Calculations on GaZnAgTe₃ [Cm, #8] with AMSET without the carriers' screening of phonons (r2SCAN's bands fitted to HSE06's, with spin-orbit coupling) yield a Seebeck coefficient with 10¹⁹ holes per cm³ at 600 K by AMSET of 335 μV/K and a rate at which polar phonons scatter holes in the pure crystal at 600 K of 70.7 per ps.
Calculations on Hf2ZrO [P63/mmc] with r2SCAN yield a theoretical band gap of 0.0 eV.
With a learned potential, we obtain for Sr₃BaO₄ [Pm-3m, #221] (pair: Ba Sr) a cost of the cheapest exchange of two atoms by a learned potential, in cells that it relaxed and DFT didn't of -0.45 eV and a height of the lowest other order in the smallest cells, or in any if it lies clearly below the crystal, by a learned potential, in cells that it relaxed and DFT didn't of -26 meV per atom.
With HSE06 with spin-orbit coupling where it matters, at 300 K, we obtain for CuBS2 [I-42d] a density-of-states mass of the holes in HSE06 of 0.80 mₑ.
With r2SCAN, we obtain for the (001) surface of PdAg5 [Cmmm] a surface energy of 1.1 J/m².
Calculations on LiNb2O5 [P1] with HSE06 yield a volume of 11 Å³ per atom.
With r2SCAN, we obtain for RhTmGe [Pnma, #62] (remark: 4f levels left out) a theoretical band gap of 0.0 eV.
Calculations on CsAsTeO₆ [P312, #149] with r2SCAN yield a formation energy of -1.4 eV per atom.
Calculations on NiMg₂Ge [P2₁/m, #11] with r2SCAN yield a net magnetic moment of 0.0 μB per atom.
With phonons at Γ and the response to a field (r2SCAN), we obtain for Hg₂MgSe₃ [Imm2, #44] (temperature: 900, bands: hse06, carriers: electrons, doping: 19) a static permittivity, as AMSET was given it of 16.4 and a polar phonon's effective energy of 16 meV.
Calculations on the (211) surface of Hf4CN [Imma] with r2SCAN yield a surface energy of 2.3 J/m².
Calculations on wolframite-type WZnO₄ with an optimally tuned hybrid (PBE-based) yield a tuned share of exact exchange at short range of 22.3 % and a spread of the Wannier function that it's tuned on of 1.08 Å².
Calculations on β-NaFeO2-type GaLiSe₂ with HSE06 with spin-orbit coupling where it matters, averaged at 300 K, over all directions yield a mean hole mass in HSE06 of 0.82 mₑ.
Calculations on Mg4Zr3 [R-3m] with r2SCAN, for the best-conducting or the mean polarisation yield an energy of the lowest plasmon for the best-conducting or the mean polarisation of 13.74 eV.
With Boltzmann equation in the hybrid HSE06, we obtain for α-TeO₂ a share of the lattice thermal conductivity that is tunnelling between modes at 300 K by the Boltzmann equation in HSE06 of 10.49 %, a ratio of the best direction's lattice thermal conductivity to the worst's at 300 K by the Boltzmann equation in HSE06 of 1.05, a lattice thermal conductivity in HSE06 at 300 K in the worst direction of 3.10 W/(m K), a mean width of the phonons, as a share of their frequency, at 300 K by the Boltzmann equation in HSE06 of 3.19 % and a mean lattice thermal conductivity at 300 K by the Boltzmann equation in HSE06 of 3.16 W/(m K). In the lab, TeO2 (P41212) shows a thermal conductivity of 3 W/(m K) (paratellurite, single crystal).
Calculations on MgHgGe2P4 [I-4] with HSE06 yield a theoretical band gap of 1.8 eV.
Calculations on Bi2TiO5 [Cmc21] with Boltzmann equation in r2SCAN yield a share of the lattice thermal conductivity that is tunnelling between modes at 300 K by the Boltzmann equation in r2SCAN of 35.58 %, a ratio of the best direction's lattice thermal conductivity to the worst's at 300 K by the Boltzmann equation in r2SCAN of 1.39, a lattice thermal conductivity in its worst direction at 300 K by the Boltzmann equation in r2SCAN of 1.12 W/(m K), a mean width of the phonons, as a share of their frequency, at 300 K by the Boltzmann equation in r2SCAN of 6.10 % and a mean lattice thermal conductivity in r2SCAN at 300 K of 1.33 W/(m K).
Calculations on CaBi2Te4 [R-3m] with Boltzmann equation in r2SCAN+rVV10 yield a share of the lattice thermal conductivity that is tunnelling between modes at 300 K by the Boltzmann equation in r2SCAN of 4.60 %, a lattice thermal conductivity in its worst direction at 300 K by the Boltzmann equation in r2SCAN of 0.84 W/(m K), a mean width of the phonons, as a share of their frequency, at 300 K by the Boltzmann equation in r2SCAN of 1.60 % and a mean lattice thermal conductivity at 300 K by the Boltzmann equation in r2SCAN of 2.13 W/(m K).
With r2SCAN, we obtain for InNi₄Sc(211) [F-43m, #216] (no spin) a surface energy of 1.9 J/m².
Calculations on SnRb₂As₂ [Ibam, #72] with ensemble Monte Carlo (on r2SCAN's valleys corrected by HSE06) yield a mean velocity of electrons over their first 50 nm at 100 kV/cm of 0.49 10⁷ cm/s and a drift velocity of electrons at 100 kV/cm of 0.27 10⁷ cm/s.
Calculations on W₂ThO₈ [C2/c, #15] with r2SCAN yield a volume of 15 Å³ per atom.
Calculations on Cu₂CaRaO₄ [P4/mmm, #123] with r2SCAN+U yield a net magnetic moment of 0.0 μB per atom.
With r2SCANh, of the electrons alone, at long wavelengths, we obtain for SnMg₂GeN₄ [Pmn2₁, #31] a birefringence of 0.140 and a refractive index of 2.205.
With PBEsol, we obtain for MnP-type CrP [Pnma, #62] a formation energy of -0.7 eV per atom. Experimentally, it has a formation enthalpy of -106.7 kJ/mol (298 K).
Calculations on wolframite-type WMgO₄ [P2/c, #13] with HSE06 yield a net magnetic moment of 0.0 μB per atom.
Calculations on ScBiO₄ [P2/c, #13] with r2SCAN yield a net magnetic moment of 0.0 μB per atom.
With r2SCAN, we obtain for Pr₃AsSe₂(001) [Immm, #71] a surface energy of 0.8 J/m².
With a fit to the RPA's screening (on r2SCAN's bands), we obtain for Sn(SeO4)2 [C2/c] an inverse range of the screening of 1.36 Å⁻¹.
With r2SCAN, we obtain for Sn₂Zn₂Sb₃P(20-1) [C2, #5] a surface energy of 0.6 J/m².
With r2SCAN+rVV10, we obtain for HgY₄Te₃(201) [Cmmm, #65] a work function of 3.3 eV.
Calculations on SnGa₄Sb₂Te [I-42m, #121] with r2SCAN yield a density of 5.43 g/cm³, an energy above competing phases of 18 meV/atom and a cohesive energy of 2.96 eV/atom.
Calculations on Na2ZnSiTe4 [I-42m] with r2SCAN yield a density of 4.70 g/cm³, an energy above competing phases of 39 meV/atom and a cohesive energy of 2.79 eV/atom.